Simulation summary

crystal  symmetry  case  functional  remark  energy of substitution [eV]
In3Al5P8  R3m  Si substituting for P (site 1 of 8), 1 in 24  r2SCAN+SOC  doubtful: it includes the strain energy of another functional's geometry  2.24